Simulation summary

Task: estimate the LDA result for CsCl-type RuAl (-1.2% biaxial strain in the (001) plane).
Answer: density of states N(E) averaged over approximately E$_{F}$ ± 0.2 eV 0.766 states/eV per atom and average Fermi velocity 5.710 10⁵ m/s